Computed values

AlGaIn2O6 (space group P-6m2), external pressure of 4 GPa
functional: LDA
electron effective mass m*: 0.26 m0

ZrPb2GeO6 (space group Pmm2)
functional: PBE+D3(BJ)
directionally averaged hole effective mass (harmonic mean): 0.531 m0